According to HSE06-D3(BJ)//r²SCAN+rVV10 with a ωB97M-V cluster correction, the reaction O-H* + VCl4 → O-VCl3* + HCl (first ligand exchange) on α-cristobalite SiO$_{2}$(101) with single silanols (one OH per surface Si) at 4.9 per nm² (1.63 nm² surface cell) (remark: not checked against measurements) has an energy of adsorption before reaction, with negative values for bound states of -0.75 eV, a reaction energy from separated reactants to separated products of -0.22 eV, a reaction energy excluding product desorption (separated reactants to adsorbed products) of -0.48 eV and a desorption energy of the gas-phase product of 0.26 eV.